Q: What does PBE+D3(BJ) give for the (11-20) surface of hexagonal AgAl (space group P-6m2) (film 8.9 angstroms in thickness)?
A: The WF is 4.08 eV.

Task: estimate the PBEsol result for a (100) film of TaW (about 10 Å thick, with Ti for the outermost Ta).
Answer: WF 3.84 eV

Q: What does PBE give for the (11-20) surface of rhombohedral PdAu (space group R-3m) (film 10.1 angstroms in thickness)?
A: The WF is 5.05 eV.

Task: estimate the r²SCAN result for the (1 1 1) surface of cubic K (space group Im-3m) (film 7.6 angstroms in thickness) (remark: doubtful: the k-mesh, or the interpolation on it, may be too coarse).
Answer: WF 2.08 eV
When K (bcc, Im-3m) is measured, the work function is 2.3 eV (polycrystal, photoelectric).